First-principles data

Formula; Symmetry; System; Functional; Lowest q = 0 optical phonon frequency ν_opt (minus sign if imaginary) [cm^-1]
CuNbO3; R-3; -; GGA-PBE; 65.11
SrAl2TiO6; P4/mmm; -; GGA-PBE; -389.1
NaSn3; Pm-3m; -1.2% uniaxial strain parallel to [001]; GGA-PBEsol; 52.55
ordered GeZr0.5Ti0.5O3; Amm2; -; MACE-MPA-0 (machine-learned potential); -198.2